Calculated properties

IrPtCo₂Cu₂ [P3m1], +0.5% uniaxial strain parallel to [0001]; LDA; net magnetization 0.60 Bohr magnetons per atom
MgFe3Ge2O8 [C2/m]; r²SCAN; net magnetization 0.00 Bohr magnetons per atom
Pb₄FeTaO₈ [Cmmm]; r²SCAN; net magnetization 0.36 Bohr magnetons per atom
MgAgAs-type ErNiSb; LDA; net magnetization 0.93 Bohr magnetons per atom